DFT results

Task: estimate the r2SCAN result for xifengite (Fe5Si3).
Answer: E_f -0.24 eV atom⁻¹
In experiments on it, the formation enthalpy is -245 kJ/mol (298 K).